Simulation summary

Compound  System  Theory  Remark  Mean ICOHP in the unmodified structure for the back bonds to La that remain intact when surface O binds 1 added H and is lifted [eV]  ICOHP on the modified surface averaged over the intact backbonds to La neighbors of a raised surface O bearing 1 added H [eV]
rearranged fluorinated hex-La2O3(0001) carrying F and 0.8 adsorbed HF per nm²  1.20 nm² slab cell  r2SCAN+rVV10  a rebuilt layer, which a real surface needn't reach; from a provisional projection  -4.11  -2.46